DFT (PBEsol) predicts that ordered MgPbSe1.5Te0.5 in No. 8 has a bulk modulus of 34 GPa.
hybrid DFT (HSE06) predicts that HfCoNiSi3 in R3m has a bulk modulus of 171 GPa.